Calculated properties

When LaBiO4 (C2/c) is calculated with DFT (LDA), the average electron effective mass is 0.38 mₑ. When a sheet of CaOCl (C2/m) (2-layer slab) is calculated with r2SCAN+D3(BJ) (remark: doubtful), the average electron effective mass is 0.85 mₑ. When a sheet of HfSn4S9Se (Cm) (2 layers) is calculated with HSE06+D3(BJ), the average electron effective mass is 0.78 mₑ. We ran DFT-r2SCAN on Sc3AuO6 (P-1) and found that its average electron effective mass is 1.72 mₑ. When magnesium tin nitride (I-42d) is calculated with TPSS, the average electron effective mass is 0.13 mₑ. We ran DFT-r2SCAN on barium metaniobate (C2/m) and found that its average electron effective mass is 1.10 mₑ. We ran DFT (LDA) on a sheet of Sb2SeS2 and found that its average electron effective mass is 0.18 mₑ. When Cs2KInF4 (Cm) is calculated with DFT-r2SCAN, the average electron effective mass is 0.75 mₑ. We ran mBJ on K2RbTlCd2Si2S8 (P222) (remark: doubtful) and found that its average electron effective mass is 0.60 mₑ. When SnSi5Ge8 (Cm) is calculated with DFT-r2SCAN, the average electron effective mass is 0.26 mₑ. When SrCaMg4As2P2 (Cmmm) is calculated with DFT-r2SCAN, the average electron effective mass is 0.30 mₑ. When Y3ScIn2N6 (Pmmm) is calculated with DFT-HSE06, the average electron effective mass is 0.21 mₑ. When Mg3HfTiMnN6 (C2) is calculated with DFT-r2SCAN (remark: doubtful), the average electron effective mass is 0.48 mₑ. We ran DFT-r2SCAN on Ca2Al2O5 (Ima2) and found that its average electron effective mass is 0.49 mₑ. When Hf3ZrSe4H8 (R3m) is calculated with DFT-PBEsol (remark: doubtful: the gap is so narrow that the bands may be inverted), the average electron effective mass is 0.29 mₑ. When Hf2CN4 (P-3m1) is calculated with LAK, the average electron effective mass is 0.91 mₑ. When Mg2Ta2O7 (P-1) is calculated with DFT-r2SCAN, the average electron effective mass is 1.50 mₑ. We ran MS-PBEl on RbSr2BiO5 (Immm) and found that its average electron effective mass is 0.58 mₑ. We ran DFT-PBEsol on Ti2SiO6 (Cc) (remark: doubtful) and found that its average electron effective mass is 2.49 mₑ. When a sheet of SbSeCl (C2/m) (1-layer) is calculated with r2SCAN+D3(BJ), the average electron effective mass is 0.27 mₑ. When Li4SrAs2 (R-3m) is calculated with DFT (LDA), the average electron effective mass is 0.38 mₑ. We ran DFT (LDA) on Tl2SnF2Br4 (C2/m) and found that its average electron effective mass is 0.65 mₑ. We ran DFT-r2SCAN on BaTeI (Immm) and found that its average electron effective mass is 0.40 mₑ. When AgZnAsO4 (I-4) is calculated with DFT-PBEsol, the average electron effective mass is 0.33 mₑ.